HSE06 ΔSCF on r²SCAN+rVV10 geometries run on SiO2 (amorphous, dried, strained and exposed Si, free OH: 1.4/nm²), C atom (in C9H24N3Zr; bonded to 3 H and N; C-N 1.44 Å; one of 2 alike) of reacted Zr(NEtMe)4 (split into C9H24N3Zr (on O and Si) and C3H8N (on Si)), adsorbed at an areal density of 0.69/nm² (remark: its lab check passed, but had no case like this; one small patch, and a learned potential made the glass; the surface is metastable, as it has a lower form; other products may be lower) finished: EB(C 1s) (adsorbate-free surface E_vac = 0, calibrated to one experimental line) = 290.91 eV
HSE06 ΔSCF on r²SCAN+rVV10 geometries run on hydroxylated α-Al2O3(0001) surface with 15.3 bridging OH groups per nm², C atom (in C13H17HfO; bonded to 3 H and C; C-C 1.50 Å) of the adsorbed product of the step O-H* + Hf(MeCp)2Me(OMe) → O-Hf(MeCp)2(OMe)* + CH4, adsorbed at an areal density of 0.73/nm² (remark: its lab check passed, but had no case like this; the product may have lower forms) finished: EB(C 1s) (adsorbate-free surface E_vac = 0, calibrated to one experimental line) = 289.27 eV
PBEsol ΔSCF on r²SCAN+rVV10 geometries run on Mo(110)-(2×1) with 0.5 ML of O in threefold hollow sites, C atom (bonded to 2 C and S) of intact adsorbed PhSH, adsorbed at an areal density of 0.89/nm² (remark: its lab check passed, but had no case like this) finished: C 1s BE (vs. EF, one-point calibration to experiment) = 285.13 eV
RPBE ΔSCF on r²SCAN+rVV10 geometries run on Ru(0001) slab with an ordered (2×2) overlayer of O adatoms in threefold hcp positions (¼ monolayer), C atom (bonded to 3 H and C; one of 2 alike) of intact adsorbed 3-hexyne, adsorbed at an areal density of 0.99/nm² (remark: its lab check passed, but had no case like this) finished: C 1s BE (vs. EF, one-point calibration to experiment) = 284.36 eV
HSE06 ΔSCF on r²SCAN+rVV10 geometries run on fluorinated (-111) facet of m-HfO2 (θ_F = 18.3 nm⁻²), C atom (bonded to 2 O and C) of intact adsorbed acetic acid, adsorbed at an areal density of 0.76/nm² (remark: its lab check passed, but had no case like this; the surface is metastable, as it has a lower form; a bond of the surface opens; less sure, as electrons probably drifted into a level that the hole pulls down) finished: EB(C 1s) (adsorbate-free surface E_vac = 0, calibrated to one experimental line) = 296.69 eV